{"formula": "zinc-blende GaAs", "case": "v_Ga–S_As center, charge 0, spin 1, about Cs symmetry, nucleus: As with 3 Ga at 2.44 to 2.47 Å, 3.61 Å from the atom with the most spin", "xc": "r²SCAN on HSE06 geometries", "remark": "the ground state is unsure; the isotropic part lacks core polarization; in a test radical the isotropic part was over 25% off the all-electron value", "isotropic part of the ⁷⁵As hyperfine interaction [MHz]": 234, "axial component T of the As-75 hyperfine tensor (A∥ = a_iso + 2T) [MHz]": 39.4}